Computed values

Crystal	Space group	Case	Method	Remark	Result
hexagonal Y6RuIn2	P-62m	neutral In on the Y site (13-fold site), cell size N_atoms = 54	r²SCAN	-	avg. 1NN radial relaxation around the defect (+ outward, − inward) -0.063 Å; greatest distance moved by any host atom 0.508 Å
(100) orthorhombic KAuSe surface	Cmcm	9.7 Å thick film	LDA	-	ionization energy 4.6 eV
trigonal W2TiMoTe8	P3m1	substitutional Nb on the W site (site 1 of 2), 1 of 6 replaced	r²SCAN+rVV10	-	length of lattice vector a 3.600 Å; unit cell dimension c 28.11 Å; average distance from the dopant site to its 6 nearest neighbors 2.777 Å; relative change in mean atomic volume 0.254 %
tetragonal Sr2FeO3Br	P4/nmm	two-dimensional crystal, 2L	LDA	-	average DOS within approximately ±0.2 eV of the Fermi level 0.367 states/eV per atom; DOS spin polarization near E_F -75.08 %; largest single-site spin moment (m_max) 3.463 Bohr magnetons
Sr2MnTeO6	I4/m	-	r²SCAN	not the ground state	length of lattice vector a 5.642 Å; unit cell dimension c 8.143 Å; ρ_calc 5.814 g/cm³; mean nearest-neighbor separation 2.087 Å; minimum atomic pair distance r_min 1.931 Å
tetragonal Ba3Hf2O7	I4/mmm	substitutional Y on the Ba site (9-fold site), 1 of 6 replaced	HSE06	doubtful: it includes the strain energy of another functional's geometry	substitutional energy 1.0 eV
MoIr3Al2	P4/mmm	(101) surface, 13.8 Å film	r²SCAN	-	mean nearest-neighbor separation 2.548 Å; z_max − z_min of the slab's atomic positions 12.90 Å; minimum atomic pair distance r_min 2.468 Å
(010) monoclinic Fe5Ga surface	C2/m	8.0 Å thick film	PBEsol	-	magnetic moment 1.9 Bohr magnetons per atom
(10-10) β-strontium carbodiimide surface	-	4.6 Å thick film	HSE06	-	computed bandgap 3.1 eV
(111) CaF2-type uranium dinitride surface	-	18.1 Å thick film	r²SCAN	-	electron affinity (EA) 4.7 eV
(0001) trigonal Mg6Ir2Rh surface	P-3m1	8.4 Å thick film	r²SCAN	-	average DOS within approximately ±0.2 eV of the Fermi level 0.394 states/eV per atom
monoclinic nickel tungsten oxide	P2/c	substitutional Ru on the Ni site, 1 of 4 replaced	r²SCAN	not the ground state	substitutional energy 1.8 eV
monoclinic MgGa2GeO6	C2/c	-	HSE06	-	minimum atomic pair distance r_min 1.742 Å
Nb2Fe	I4/mmm	(100) surface, 4.7 Å film	HSE06	-	work function φ 3.8 eV
(001) tetragonal Co8Au surface	I4/mmm	3.5 Å thick film	HISS	doubtful: it includes the strain energy of another functional's geometry	surface energy γ 1.3 J/m^2
Al5PAsSb3	R3m	-	r²SCAN	-	ΔH_f -0.4 eV/atom